Computed values

Task: estimate the r²SCAN result for the Mg_{Al}-Si_{Al} associate in Al1 N1 (defect charge 0, C1 point symmetry).
Answer: average Si–N bond length over 4 bonds to the defect Si 1.774 Å and net spin magnetic moment 0 Bohr magnetons